Computed values

Formula, Space group, Case, Theory, Magnetic moment [μB per atom]
As₂BaCrCu, "I4̄m2, #119", -, WC, 0.60
(100) Au₆NiPd surface, "I4/mmm, #139", 4.0 Å film, HSE06, 0.13